Relaxed structures from a DFT study of an adatom of N on free-standing monolayer WSi2N4

They can include metastable forms and reference structures, such as a clean host or a free molecule. Learned potentials proposed many of the starting structures, and made any amorphous part.

A slab (N145Si72W36, charge +1, net moment 2 μB), relaxed in HSE06:
253
Lattice="17.3367 0 0 -8.6683 15.014 0 0 0 23" pbc="T T F"
N 1.446 0.834 7.295
N 4.334 0.835 7.299
N 7.224 0.835 7.299
N 10.113 0.835 7.299
N 13.002 0.834 7.295
N 15.892 0.834 7.295
N 0 3.337 7.295
N 2.89 3.337 7.298
N 5.779 3.337 7.299
N 8.668 3.337 7.299
N 11.558 3.337 7.298
N 14.447 3.337 7.295
N -1.445 5.84 7.296
N 1.445 5.839 7.299
N 4.334 5.839 7.299
N 7.224 5.839 7.298
N 10.113 5.839 7.299
N 13.002 5.839 7.299
N -2.89 8.341 7.298
N 0 8.341 7.298
N 2.89 8.341 7.299
N 5.779 8.341 7.299
N 8.668 8.341 7.299
N 11.557 8.341 7.299
N -4.334 10.843 7.298
N -1.445 10.844 7.298
N 1.445 10.843 7.298
N 4.335 10.843 7.299
N 7.224 10.843 7.298
N 10.113 10.843 7.299
N -5.778 13.345 7.296
N -2.889 13.346 7.298
N 0 13.346 7.298
N 2.889 13.345 7.296
N 5.779 13.345 7.295
N 8.669 13.345 7.295
Si 0.001 1.669 7.776
Si 2.891 1.669 7.782
Si 5.779 1.669 7.785
Si 8.668 1.669 7.785
Si 11.557 1.669 7.782
Si 14.446 1.669 7.776
Si -1.445 4.172 7.777
Si 1.446 4.171 7.782
Si 4.335 4.171 7.784
Si 7.224 4.171 7.785
Si 10.112 4.171 7.784
Si 13.001 4.171 7.782
Si -2.89 6.674 7.783
Si 0 6.674 7.783
Si 2.89 6.673 7.785
Si 5.779 6.673 7.785
Si 8.668 6.673 7.785
Si 11.557 6.673 7.785
Si -4.334 9.175 7.784
Si -1.445 9.176 7.784
Si 1.445 9.175 7.784
Si 4.334 9.174 7.785
Si 7.224 9.174 7.785
Si 10.113 9.174 7.785
Si -5.778 11.677 7.783
Si -2.889 11.677 7.784
Si 0 11.677 7.784
Si 2.889 11.677 7.783
Si 5.779 11.676 7.782
Si 8.668 11.676 7.782
Si -7.222 14.179 7.778
Si -4.333 14.18 7.783
Si -1.445 14.18 7.784
Si 1.444 14.18 7.783
Si 4.333 14.179 7.777
Si 7.224 14.179 7.776
N 0.002 1.67 9.516
N 2.888 1.671 9.522
N 5.779 1.669 9.522
N 8.669 1.669 9.522
N 11.559 1.671 9.522
N 14.445 1.67 9.516
N -1.445 4.172 9.516
N 1.446 4.168 9.522
N 4.334 4.17 9.522
N 7.224 4.171 9.522
N 10.113 4.17 9.522
N 13.001 4.168 9.522
N -2.89 6.672 9.521
N 0 6.672 9.521
N 2.89 6.672 9.522
N 5.779 6.673 9.522
N 8.668 6.673 9.522
N 11.557 6.672 9.522
N -4.335 9.175 9.521
N -1.445 9.175 9.521
N 1.445 9.175 9.521
N 4.335 9.175 9.522
N 7.224 9.176 9.522
N 10.112 9.175 9.522
N -5.78 11.678 9.521
N -2.89 11.678 9.521
N 0 11.678 9.521
N 2.89 11.678 9.521
N 5.782 11.678 9.522
N 8.665 11.678 9.522
N -7.223 14.179 9.517
N -4.335 14.181 9.521
N -1.445 14.18 9.521
N 1.445 14.181 9.521
N 4.333 14.179 9.517
N 7.223 14.178 9.516
W 2.891 0 10.761
W 5.779 0 10.763
W 8.668 0 10.763
W 11.557 0 10.761
W -1.445 2.506 10.75
W 1.446 2.503 10.764
W 4.335 2.503 10.764
W 7.224 2.503 10.763
W 10.112 2.503 10.764
W 13.001 2.503 10.764
W -2.89 5.006 10.761
W 0.001 5.006 10.761
W 2.89 5.005 10.764
W 5.779 5.005 10.764
W 8.668 5.005 10.764
W 11.557 5.005 10.764
W -4.334 7.507 10.763
W -1.445 7.507 10.762
W 1.445 7.507 10.763
W 4.335 7.507 10.764
W 7.224 7.507 10.764
W 10.113 7.507 10.764
W -5.779 10.009 10.763
W -2.889 10.009 10.763
W 0 10.009 10.763
W 2.889 10.009 10.763
W 5.779 10.008 10.764
W 8.668 10.008 10.764
W -7.223 12.51 10.761
W -4.334 12.512 10.762
W -1.445 12.512 10.763
W 1.445 12.512 10.762
W 4.334 12.511 10.761
W 7.224 12.51 10.764
W -8.665 15.012 10.75
W 5.776 15.012 10.75
N -0.025 1.654 12.004
N 2.89 1.667 12.007
N 5.779 1.668 12.006
N 8.668 1.668 12.006
N 11.558 1.667 12.007
N 14.472 1.654 12.004
N -1.445 4.167 12.001
N 1.444 4.172 12.007
N 4.334 4.171 12.006
N 7.224 4.171 12.006
N 10.113 4.171 12.006
N 13.004 4.171 12.007
N -2.889 6.672 12.005
N 0 6.672 12.005
N 2.889 6.673 12.006
N 5.779 6.673 12.006
N 8.668 6.673 12.006
N 11.558 6.673 12.006
N -4.334 9.175 12.005
N -1.445 9.175 12.004
N 1.445 9.175 12.005
N 4.334 9.175 12.006
N 7.224 9.175 12.006
N 10.113 9.175 12.006
N -5.78 11.678 12.005
N -2.89 11.678 12.004
N 0 11.678 12.004
N 2.89 11.678 12.005
N 5.778 11.678 12.007
N 8.67 11.678 12.007
N -7.227 14.182 12.001
N -4.335 14.181 12.005
N -1.445 14.18 12.005
N 1.446 14.181 12.005
N 4.338 14.182 12.001
N 7.224 14.21 12.004
Si 0.093 1.722 13.691
Si 2.914 1.673 13.739
Si 5.785 1.669 13.74
Si 8.663 1.669 13.74
Si 11.534 1.673 13.739
Si 14.354 1.722 13.691
Si -1.445 4.184 13.728
Si 1.461 4.189 13.739
Si 4.341 4.175 13.741
Si 7.224 4.172 13.741
Si 10.106 4.175 13.74
Si 12.986 4.189 13.739
Si -2.89 6.679 13.738
Si 0.001 6.679 13.738
Si 2.893 6.677 13.74
Si 5.78 6.672 13.741
Si 8.667 6.672 13.741
Si 11.554 6.677 13.74
Si -4.333 9.176 13.74
Si -1.445 9.177 13.739
Si 1.444 9.176 13.74
Si 4.332 9.17 13.74
Si 7.224 9.167 13.741
Si 10.115 9.17 13.74
Si -5.774 11.674 13.739
Si -2.888 11.677 13.739
Si -0.002 11.677 13.739
Si 2.885 11.674 13.739
Si 5.771 11.654 13.74
Si 8.676 11.654 13.74
Si 7.224 14.072 13.691
Si -7.212 14.173 13.728
Si -4.328 14.178 13.738
Si -1.445 14.179 13.74
Si 1.439 14.178 13.739
Si 4.323 14.173 13.728
N 1.454 0.834 14.23
N 4.341 0.832 14.233
N 7.224 0.833 14.231
N 10.107 0.832 14.233
N 12.993 0.834 14.23
N 0.004 3.345 14.23
N 2.892 3.338 14.231
N 5.78 3.336 14.231
N 8.667 3.336 14.231
N 11.555 3.338 14.231
N 14.443 3.345 14.23
N -1.445 5.839 14.228
N 1.446 5.846 14.233
N 4.335 5.84 14.231
N 7.224 5.839 14.231
N 10.113 5.84 14.231
N 13.001 5.846 14.233
N -2.889 8.342 14.229
N -0.001 8.342 14.229
N 2.888 8.342 14.231
N 5.778 8.34 14.231
N 8.669 8.34 14.231
N 11.559 8.342 14.231
N -4.333 10.843 14.229
N -1.445 10.843 14.229
N 1.443 10.844 14.229
N 4.329 10.839 14.233
N 7.224 10.84 14.232
N 10.118 10.839 14.233
N -5.779 13.346 14.228
N -2.889 13.345 14.229
N -0.001 13.345 14.229
N 2.889 13.346 14.228
N 5.774 13.338 14.231
N 8.673 13.338 14.231
N 15.892 0.835 14.329
N 15.892 0.839 15.705

A slab (N145Si72W36, net moment 1 μB), relaxed in HSE06:
253
Lattice="17.3367 0 0 -8.6683 15.014 0 0 0 23" pbc="T T F"
N 1.443 0.833 7.431
N 4.333 0.834 7.423
N 7.224 0.834 7.421
N 10.114 0.834 7.423
N 13.005 0.833 7.431
N 15.892 0.83 7.44
N -0.001 3.332 7.429
N 2.888 3.335 7.422
N 5.778 3.336 7.419
N 8.669 3.336 7.419
N 11.559 3.335 7.422
N 14.448 3.332 7.429
N -1.445 5.837 7.422
N 1.444 5.837 7.421
N 4.333 5.838 7.418
N 7.224 5.838 7.417
N 10.114 5.838 7.418
N 13.003 5.837 7.421
N -2.889 8.341 7.422
N 0 8.341 7.422
N 2.889 8.341 7.42
N 5.779 8.341 7.418
N 8.668 8.341 7.418
N 11.558 8.341 7.42
N -4.336 10.845 7.423
N -1.445 10.844 7.423
N 1.446 10.845 7.423
N 4.337 10.845 7.427
N 7.224 10.845 7.428
N 10.111 10.845 7.427
N -5.783 13.347 7.429
N -2.891 13.346 7.423
N 0.001 13.346 7.423
N 2.893 13.347 7.429
N 5.782 13.347 7.439
N 8.665 13.347 7.439
Si -0.001 1.665 7.929
Si 2.888 1.667 7.917
Si 5.778 1.668 7.914
Si 8.669 1.668 7.914
Si 11.559 1.667 7.917
Si 14.448 1.665 7.929
Si -1.445 4.169 7.917
Si 1.444 4.169 7.916
Si 4.334 4.17 7.912
Si 7.224 4.17 7.911
Si 10.113 4.17 7.912
Si 13.003 4.169 7.916
Si -2.889 6.673 7.915
Si 0 6.673 7.915
Si 2.889 6.673 7.912
Si 5.779 6.672 7.911
Si 8.668 6.672 7.911
Si 11.558 6.673 7.912
Si -4.335 9.176 7.915
Si -1.445 9.176 7.915
Si 1.445 9.176 7.915
Si 4.335 9.175 7.914
Si 7.224 9.175 7.913
Si 10.113 9.175 7.914
Si -5.781 11.678 7.919
Si -2.89 11.678 7.916
Si 0.001 11.678 7.916
Si 2.891 11.678 7.919
Si 5.781 11.678 7.927
Si 8.667 11.678 7.927
Si -7.226 14.18 7.929
Si -4.336 14.18 7.918
Si -1.445 14.18 7.915
Si 1.446 14.18 7.918
Si 4.337 14.18 7.929
Si 7.224 14.179 7.941
N 5.778 1.668 9.647
N 8.669 1.668 9.647
N 1.445 4.17 9.65
N 4.334 4.169 9.646
N 7.224 4.169 9.645
N 10.113 4.169 9.646
N 13.002 4.17 9.65
N -2.889 6.673 9.649
N 0 6.673 9.649
N 2.889 6.673 9.646
N 5.779 6.671 9.644
N 8.669 6.671 9.644
N 11.558 6.673 9.646
N -4.334 9.176 9.648
N -1.445 9.176 9.649
N 1.445 9.176 9.648
N 4.333 9.174 9.647
N 7.224 9.173 9.646
N 10.114 9.174 9.647
N -2.89 11.678 9.65
N 0.001 11.678 9.65
N -1.445 14.18 9.648
N -0.003 1.663 9.663
N 2.888 1.669 9.651
N 11.56 1.669 9.651
N 14.45 1.663 9.663
N -1.445 4.171 9.651
N -5.78 11.678 9.652
N 2.89 11.678 9.652
N 5.782 11.681 9.66
N 8.665 11.681 9.66
N -7.231 14.181 9.663
N -4.336 14.18 9.651
N 1.446 14.18 9.651
N 4.342 14.181 9.663
N 7.224 14.177 9.679
W 2.889 0.001 10.895
W 5.779 0 10.89
W 8.668 0 10.89
W 11.558 0.001 10.895
W -1.445 2.508 10.893
W 1.446 2.504 10.894
W 4.335 2.502 10.89
W 7.224 2.502 10.888
W 10.112 2.502 10.89
W 13.001 2.504 10.894
W -2.89 5.007 10.892
W 0.001 5.007 10.892
W 2.891 5.006 10.888
W 5.779 5.003 10.887
W 8.668 5.003 10.887
W 11.556 5.006 10.888
W -4.335 7.508 10.89
W -1.445 7.508 10.891
W 1.445 7.508 10.89
W 4.335 7.505 10.887
W 7.224 7.504 10.886
W 10.113 7.505 10.887
W -5.779 10.009 10.891
W -2.89 10.01 10.891
W 0 10.01 10.891
W 2.89 10.009 10.891
W 5.779 10.005 10.889
W 8.668 10.005 10.889
W -7.223 12.51 10.898
W -4.334 12.512 10.893
W -1.445 12.512 10.891
W 1.445 12.512 10.893
W 4.334 12.51 10.898
W 7.224 12.514 10.92
W 5.787 15.007 10.922
W 8.661 15.007 10.922
N -0.006 1.678 12.137
N 2.892 1.67 12.136
N 5.78 1.669 12.132
N 8.668 1.669 12.132
N 11.555 1.67 12.136
N 14.453 1.677 12.137
N -1.445 4.175 12.137
N 1.449 4.176 12.134
N 4.336 4.171 12.13
N 7.224 4.17 12.129
N 10.111 4.171 12.13
N 12.999 4.176 12.134
N -2.89 6.675 12.133
N 0.001 6.675 12.133
N 2.891 6.673 12.13
N 5.779 6.67 12.128
N 8.668 6.67 12.128
N 11.556 6.673 12.13
N -4.334 9.175 12.133
N -1.445 9.176 12.133
N 1.445 9.175 12.133
N 4.334 9.17 12.13
N 7.224 9.168 12.13
N 10.113 9.17 12.13
N -5.777 11.675 12.137
N -2.889 11.678 12.134
N -0.001 11.678 12.134
N 2.887 11.675 12.137
N 5.773 11.662 12.134
N 8.674 11.661 12.134
N -7.215 14.18 12.14
N -4.332 14.181 12.134
N -1.445 14.181 12.132
N 1.442 14.181 12.134
N 4.326 14.18 12.14
N 7.223 14.174 12.216
Si 0.061 1.73 13.841
Si 14.387 1.73 13.841
Si 2.899 1.671 13.87
Si 5.781 1.669 13.865
Si 8.666 1.669 13.865
Si 11.548 1.671 13.87
Si -1.445 4.189 13.869
Si 1.46 4.194 13.866
Si 4.339 4.173 13.864
Si 7.224 4.171 13.863
Si 10.108 4.173 13.864
Si 12.987 4.194 13.866
Si -2.891 6.682 13.867
Si 0.001 6.682 13.867
Si 2.894 6.678 13.863
Si 5.78 6.671 13.862
Si 8.667 6.671 13.862
Si 11.554 6.678 13.863
Si -4.334 9.177 13.867
Si -1.445 9.179 13.867
Si 1.444 9.177 13.867
Si 4.331 9.167 13.864
Si 7.224 9.168 13.864
Si 10.116 9.167 13.864
Si -5.776 11.674 13.871
Si -2.888 11.678 13.868
Si -0.001 11.678 13.868
Si 2.886 11.674 13.871
Si 5.766 11.652 13.863
Si 8.681 11.652 13.863
Si -7.216 14.168 13.869
Si -4.329 14.179 13.868
Si -1.445 14.18 13.866
Si 1.439 14.179 13.868
Si 4.326 14.167 13.869
Si 7.223 14.132 14.058
N 15.892 0.939 14.323
N 1.446 0.838 14.361
N 4.338 0.834 14.362
N 7.224 0.834 14.359
N 10.109 0.834 14.362
N 13.001 0.838 14.361
N 2.894 3.341 14.36
N 5.78 3.337 14.358
N 8.667 3.337 14.358
N 11.554 3.341 14.36
N 0.015 3.372 14.365
N 14.432 3.372 14.365
N 4.335 5.84 14.356
N 7.224 5.837 14.356
N 10.112 5.84 14.356
N -1.445 5.851 14.362
N 1.45 5.854 14.361
N 12.998 5.854 14.361
N -2.889 8.346 14.361
N -0.001 8.346 14.361
N 2.887 8.34 14.359
N 5.778 8.336 14.356
N 8.669 8.336 14.356
N 11.56 8.34 14.359
N -4.33 10.843 14.362
N -1.445 10.845 14.361
N 1.441 10.843 14.362
N 4.322 10.825 14.361
N 7.224 10.833 14.355
N 10.125 10.825 14.361
N -5.766 13.344 14.363
N -2.886 13.346 14.36
N -0.003 13.346 14.36
N 2.877 13.344 14.363
N 5.724 13.294 14.357
N 8.723 13.294 14.357
N 15.893 0.137 15.583

A slab (N145Si72W36, charge +2, net moment 1 μB), relaxed in HSE06:
253
Lattice="17.3367 0 0 -8.6683 15.014 0 0 0 23" pbc="T T F"
N 1.446 0.834 7.296
N 4.334 0.835 7.3
N 7.224 0.835 7.3
N 10.113 0.835 7.3
N 13.002 0.834 7.296
N 15.892 0.834 7.297
N 0 3.337 7.296
N 2.89 3.337 7.299
N 5.779 3.337 7.3
N 8.668 3.337 7.3
N 11.557 3.337 7.299
N 14.447 3.337 7.297
N -1.445 5.84 7.297
N 1.445 5.839 7.3
N 4.334 5.839 7.3
N 7.224 5.839 7.3
N 10.113 5.839 7.3
N 13.002 5.839 7.3
N -2.89 8.341 7.299
N 0 8.341 7.299
N 2.89 8.341 7.3
N 5.779 8.341 7.3
N 8.668 8.341 7.3
N 11.557 8.341 7.3
N -4.334 10.843 7.299
N -1.445 10.844 7.299
N 1.445 10.843 7.299
N 4.334 10.843 7.3
N 7.224 10.843 7.299
N 10.113 10.843 7.3
N -5.778 13.345 7.297
N -2.889 13.346 7.299
N 0 13.346 7.299
N 2.889 13.345 7.297
N 5.779 13.345 7.296
N 8.669 13.345 7.296
Si 0.001 1.669 7.77
Si 2.89 1.669 7.775
Si 5.779 1.669 7.778
Si 8.668 1.669 7.778
Si 11.557 1.669 7.775
Si 14.446 1.669 7.77
Si -1.445 4.172 7.771
Si 1.446 4.171 7.775
Si 4.335 4.171 7.777
Si 7.224 4.171 7.778
Si 10.112 4.171 7.777
Si 13.001 4.171 7.775
Si -2.89 6.674 7.776
Si 0 6.674 7.776
Si 2.89 6.673 7.778
Si 5.779 6.673 7.778
Si 8.668 6.673 7.778
Si 11.557 6.673 7.778
Si -4.334 9.175 7.777
Si -1.445 9.176 7.777
Si 1.445 9.175 7.777
Si 4.334 9.175 7.778
Si 7.224 9.174 7.777
Si 10.113 9.175 7.778
Si -5.778 11.677 7.776
Si -2.889 11.678 7.777
Si 0 11.678 7.777
Si 2.889 11.677 7.776
Si 5.779 11.677 7.775
Si 8.668 11.677 7.775
Si -7.222 14.179 7.771
Si -4.333 14.18 7.776
Si -1.445 14.18 7.777
Si 1.444 14.18 7.776
Si 4.333 14.179 7.771
Si 7.224 14.179 7.77
N 0.002 1.67 9.514
N 2.888 1.671 9.519
N 5.778 1.669 9.52
N 8.669 1.669 9.52
N 11.56 1.671 9.519
N 14.445 1.67 9.514
N -1.445 4.171 9.514
N 1.446 4.168 9.519
N 4.334 4.17 9.52
N 7.224 4.171 9.52
N 10.113 4.17 9.52
N 13.001 4.168 9.519
N -2.89 6.672 9.519
N 0 6.672 9.519
N 2.89 6.672 9.52
N 5.779 6.673 9.52
N 8.668 6.673 9.52
N 11.557 6.672 9.52
N -4.335 9.175 9.519
N -1.445 9.175 9.519
N 1.446 9.175 9.519
N 4.335 9.175 9.52
N 7.224 9.176 9.52
N 10.112 9.175 9.52
N -5.78 11.678 9.518
N -2.89 11.678 9.519
N 0.001 11.678 9.519
N 2.891 11.678 9.519
N 5.782 11.678 9.519
N 8.665 11.678 9.519
N -7.223 14.18 9.514
N -4.335 14.181 9.518
N -1.445 14.181 9.519
N 1.445 14.181 9.518
N 4.334 14.18 9.514
N 7.224 14.178 9.514
W -1.445 2.506 10.745
W -8.665 15.012 10.745
W 5.776 15.012 10.745
W 2.89 0.001 10.756
W 5.779 0.001 10.757
W 8.668 0.001 10.757
W 11.557 0.001 10.756
W 1.446 2.503 10.759
W 4.335 2.503 10.758
W 7.224 2.503 10.758
W 10.112 2.503 10.758
W 13.001 2.503 10.759
W -2.89 5.005 10.756
W 0.001 5.005 10.756
W 2.89 5.005 10.758
W 5.779 5.005 10.758
W 8.668 5.005 10.758
W 11.557 5.005 10.758
W -4.335 7.507 10.757
W -1.445 7.507 10.757
W 1.445 7.507 10.757
W 4.335 7.507 10.758
W 7.224 7.507 10.758
W 10.112 7.507 10.758
W -5.779 10.009 10.757
W -2.89 10.009 10.757
W 0 10.009 10.757
W 2.89 10.009 10.757
W 5.779 10.009 10.758
W 8.668 10.009 10.758
W -7.224 12.511 10.756
W -4.335 12.512 10.757
W -1.445 12.512 10.757
W 1.445 12.512 10.757
W 4.335 12.511 10.756
W 7.224 12.511 10.759
N -0.025 1.654 11.997
N 2.889 1.667 11.999
N 5.779 1.668 11.997
N 8.668 1.668 11.997
N 11.558 1.667 11.999
N 14.472 1.654 11.997
N -1.445 4.167 11.993
N 1.444 4.171 11.999
N 4.334 4.171 11.998
N 7.224 4.171 11.997
N 10.113 4.171 11.998
N 13.004 4.171 11.999
N -2.89 6.672 11.996
N 0 6.672 11.996
N 2.89 6.673 11.997
N 5.779 6.673 11.997
N 8.668 6.673 11.997
N 11.558 6.673 11.997
N -4.335 9.175 11.996
N -1.445 9.175 11.995
N 1.445 9.175 11.996
N 4.334 9.175 11.997
N 7.224 9.175 11.998
N 10.113 9.175 11.997
N -5.78 11.678 11.996
N -2.89 11.678 11.995
N 0 11.678 11.995
N 2.891 11.678 11.996
N 5.778 11.678 11.999
N 8.669 11.678 11.999
N -7.227 14.182 11.993
N -4.335 14.181 11.996
N -1.445 14.18 11.996
N 1.446 14.181 11.996
N 4.338 14.182 11.993
N 7.224 14.209 11.997
Si 0.091 1.721 13.688
Si 2.913 1.673 13.736
Si 5.784 1.669 13.736
Si 8.663 1.669 13.736
Si 11.534 1.673 13.735
Si 14.356 1.721 13.688
Si -1.445 4.184 13.724
Si 1.461 4.189 13.736
Si 4.341 4.174 13.736
Si 7.224 4.172 13.737
Si 10.107 4.174 13.736
Si 12.987 4.189 13.736
Si -2.89 6.679 13.734
Si 0.001 6.679 13.734
Si 2.893 6.677 13.736
Si 5.78 6.672 13.737
Si 8.667 6.672 13.737
Si 11.554 6.677 13.736
Si -4.333 9.176 13.735
Si -1.445 9.177 13.735
Si 1.444 9.176 13.735
Si 4.332 9.17 13.736
Si 7.224 9.168 13.737
Si 10.115 9.17 13.736
Si -5.774 11.674 13.734
Si -2.888 11.677 13.735
Si -0.002 11.677 13.735
Si 2.885 11.674 13.734
Si 5.771 11.655 13.736
Si 8.676 11.655 13.736
Si 7.224 14.075 13.687
Si -7.212 14.173 13.724
Si -4.329 14.178 13.734
Si -1.445 14.179 13.735
Si 1.439 14.178 13.734
Si 4.323 14.173 13.724
N 1.454 0.834 14.219
N 4.341 0.832 14.221
N 7.224 0.833 14.218
N 10.106 0.832 14.221
N 12.993 0.834 14.219
N 0.004 3.344 14.22
N 2.893 3.338 14.22
N 5.78 3.336 14.218
N 8.667 3.336 14.218
N 11.555 3.338 14.22
N 14.443 3.344 14.22
N -1.445 5.84 14.216
N 1.446 5.846 14.221
N 4.335 5.84 14.218
N 7.224 5.839 14.218
N 10.113 5.84 14.218
N 13.001 5.846 14.221
N -2.889 8.343 14.217
N -0.001 8.343 14.217
N 2.888 8.342 14.218
N 5.778 8.34 14.218
N 8.669 8.34 14.218
N 11.559 8.342 14.218
N -4.333 10.844 14.217
N -1.445 10.844 14.216
N 1.443 10.844 14.217
N 4.329 10.839 14.221
N 7.224 10.84 14.22
N 10.118 10.839 14.221
N -5.778 13.346 14.216
N -2.889 13.345 14.217
N -0.001 13.345 14.217
N 2.889 13.345 14.216
N 5.774 13.338 14.219
N 8.673 13.338 14.219
N 15.892 0.833 14.32
N 15.893 0.831 15.704

A slab (N145Si72W36, charge -1), relaxed in r2SCAN+rVV10:
253
Lattice="17.354 0 0 -8.677 15.029 0 0 0 23" pbc="T T F"
N 1.435 0.836 7.832
N 4.327 0.836 7.806
N 7.226 0.833 7.789
N 10.125 0.834 7.792
N 13.021 0.836 7.814
N 15.908 0.835 7.84
N -0.004 3.33 7.832
N 2.883 3.335 7.808
N 5.777 3.336 7.783
N 8.674 3.337 7.776
N 11.572 3.337 7.788
N 14.465 3.333 7.818
N -1.446 5.834 7.811
N 1.441 5.834 7.807
N 4.332 5.84 7.783
N 7.227 5.842 7.772
N 10.124 5.844 7.772
N 13.019 5.841 7.789
N -2.891 8.346 7.794
N -0.001 8.343 7.799
N 2.888 8.346 7.789
N 5.78 8.349 7.776
N 8.676 8.351 7.772
N 11.571 8.351 7.777
N -4.341 10.857 7.794
N -1.447 10.854 7.797
N 1.446 10.854 7.796
N 4.339 10.856 7.793
N 7.23 10.858 7.789
N 10.121 10.859 7.789
N -5.794 13.364 7.811
N -2.898 13.361 7.799
N 0 13.359 7.796
N 2.897 13.362 7.803
N 5.788 13.364 7.814
N 8.673 13.365 7.819
Si 2.883 1.669 8.322
Si 5.778 1.668 8.291
Si 8.675 1.668 8.284
Si 11.571 1.67 8.298
Si 14.463 1.669 8.335
Si -1.447 4.168 8.328
Si 1.441 4.167 8.322
Si 4.332 4.171 8.29
Si 7.226 4.172 8.275
Si 10.122 4.173 8.275
Si 13.017 4.172 8.297
Si -2.892 6.675 8.298
Si -0.002 6.673 8.307
Si 2.888 6.675 8.292
Si 5.78 6.677 8.275
Si 8.675 6.679 8.269
Si 11.57 6.679 8.276
Si -4.339 9.184 8.288
Si -1.447 9.182 8.297
Si 1.445 9.182 8.294
Si 4.336 9.183 8.284
Si 7.229 9.184 8.275
Si 10.123 9.185 8.276
Si -5.788 11.692 8.299
Si -2.895 11.69 8.297
Si 0 11.689 8.296
Si 2.893 11.69 8.297
Si 5.785 11.691 8.298
Si 8.675 11.692 8.298
Si -7.238 14.197 8.329
Si -4.345 14.196 8.306
Si -1.449 14.194 8.294
Si 1.447 14.195 8.297
Si 4.342 14.196 8.314
Si 7.23 14.196 8.336
Si -0.005 1.667 8.352
N 5.78 1.667 10.021
N 8.674 1.667 10.014
N 11.571 1.67 10.027
N 4.332 4.171 10.019
N 7.225 4.171 10.004
N 10.117 4.173 10.004
N 13.015 4.174 10.026
N -2.889 6.677 10.029
N -0.002 6.674 10.036
N 2.887 6.677 10.021
N 5.779 6.677 10.004
N 8.673 6.677 9.998
N 11.57 6.684 10.005
N -4.336 9.186 10.019
N -1.445 9.183 10.027
N 1.445 9.184 10.025
N 4.334 9.184 10.014
N 7.226 9.18 10.004
N 10.127 9.183 10.005
N -5.786 11.693 10.029
N -2.893 11.691 10.027
N 0.001 11.69 10.027
N 2.894 11.692 10.028
N 5.786 11.691 10.028
N 8.676 11.69 10.026
N -4.344 14.196 10.036
N -1.447 14.193 10.025
N 1.449 14.194 10.027
N 4.347 14.199 10.044
N -0.011 1.664 10.087
N 2.876 1.671 10.051
N 14.463 1.668 10.066
N -1.445 4.163 10.058
N 1.438 4.16 10.051
N -7.24 14.201 10.059
N 7.23 14.197 10.067
W 10.119 7.512 11.249
W 2.889 0.002 11.3
W 5.784 0 11.278
W 8.677 0 11.273
W 11.569 0.002 11.284
W 14.459 -0.001 11.32
W 17.347 -0.001 11.338
W 1.432 2.497 11.333
W 4.337 2.506 11.277
W 7.229 2.505 11.262
W 10.117 2.507 11.263
W 13.007 2.51 11.29
W 15.903 2.5 11.337
W 0 5.006 11.3
W 2.892 5.008 11.277
W 5.783 5.009 11.258
W 8.671 5.009 11.25
W 11.558 5.016 11.253
W 14.459 5.01 11.288
W -4.34 7.515 11.268
W -1.446 7.514 11.282
W 1.446 7.514 11.278
W 4.338 7.513 11.263
W 7.227 7.509 11.251
W -5.785 10.018 11.269
W -2.892 10.02 11.276
W 0.001 10.02 11.277
W 2.893 10.019 11.273
W 5.784 10.013 11.264
W 8.676 10.007 11.254
W -4.339 12.525 11.282
W -1.445 12.525 11.277
W 1.448 12.525 11.279
W 4.34 12.523 11.284
W 7.231 12.515 11.291
W 10.122 12.522 11.289
N 2.914 1.677 12.542
N 5.792 1.674 12.52
N 8.673 1.675 12.516
N 11.549 1.679 12.524
N 1.462 4.19 12.542
N 4.348 4.18 12.519
N 7.23 4.178 12.507
N 10.11 4.183 12.504
N 12.979 4.202 12.51
N -2.898 6.685 12.53
N 0.003 6.687 12.536
N 2.9 6.684 12.52
N 5.787 6.678 12.507
N 8.672 6.677 12.499
N 11.556 6.685 12.505
N -4.34 9.183 12.522
N -1.445 9.187 12.529
N 1.449 9.187 12.526
N 4.341 9.179 12.516
N 7.231 9.169 12.504
N 10.121 9.17 12.505
N 8.682 11.645 12.51
N -5.783 11.681 12.53
N -2.889 11.689 12.529
N 0.002 11.69 12.528
N 2.893 11.687 12.53
N 5.782 11.668 12.525
N -4.33 14.193 12.536
N -1.443 14.195 12.526
N 1.445 14.196 12.53
N 4.333 14.191 12.544
N -0.037 1.648 12.64
N 14.44 1.679 12.578
N -1.447 4.185 12.559
N -7.223 14.188 12.559
N 7.227 14.173 12.579
Si 8.672 1.673 14.249
Si 7.229 4.177 14.239
Si 10.105 4.184 14.237
Si 12.959 4.258 14.239
Si 5.786 6.677 14.24
Si 8.671 6.676 14.232
Si 11.554 6.702 14.237
Si 4.339 9.178 14.25
Si 7.23 9.164 14.238
Si 10.135 9.159 14.237
Si 8.721 11.599 14.24
Si 2.924 1.68 14.279
Si 5.798 1.672 14.254
Si 11.54 1.683 14.258
Si 14.346 1.828 14.321
Si -1.433 4.178 14.31
Si 1.47 4.196 14.279
Si 4.35 4.182 14.253
Si -2.889 6.691 14.267
Si 0.007 6.688 14.273
Si 2.9 6.69 14.254
Si -4.332 9.188 14.256
Si -1.44 9.19 14.263
Si 1.451 9.19 14.261
Si -5.773 11.686 14.267
Si -2.884 11.691 14.263
Si 0.006 11.693 14.262
Si 2.899 11.694 14.265
Si 5.781 11.658 14.259
Si 7.312 14.017 14.323
Si -7.221 14.204 14.311
Si -4.327 14.196 14.273
Si -1.438 14.195 14.26
Si 1.453 14.197 14.265
Si 4.357 14.204 14.279
Si -0.047 1.643 14.468
N 5.796 3.344 14.745
N 8.669 3.345 14.74
N 11.541 3.364 14.737
N 14.372 3.513 14.739
N 7.23 5.844 14.735
N 4.348 5.853 14.745
N 10.113 5.853 14.732
N 12.985 5.908 14.749
N 5.785 8.34 14.74
N 8.679 8.337 14.732
N 11.574 8.352 14.745
N 7.237 10.818 14.738
N 10.163 10.796 14.749
N 8.782 13.195 14.74
N 4.377 0.837 14.76
N 7.239 0.836 14.752
N 10.104 0.84 14.755
N 12.962 0.85 14.763
N 1.54 0.851 14.792
N 0.06 3.412 14.792
N 2.925 3.359 14.76
N -1.441 5.875 14.769
N 1.467 5.876 14.76
N -2.887 8.363 14.757
N 0.007 8.364 14.76
N 2.897 8.356 14.752
N 4.333 10.836 14.756
N -4.324 10.852 14.757
N -1.437 10.859 14.759
N 1.451 10.859 14.758
N -5.755 13.348 14.769
N 5.772 13.305 14.763
N -2.876 13.358 14.76
N 0.007 13.361 14.758
N 2.897 13.362 14.762
N 16.422 0.292 15.228
N 15.693 1.552 15.224
